At the r2SCAN+SOC level, Pd4AuCuSn2 [Pmmm] (-4.5% biaxial strain in the (001) plane) shows a computed energy band gap of 0.00 eV.

According to DFT-PBEsol, IrFe5 [C2/m] has a computed energy band gap of 0.00 eV.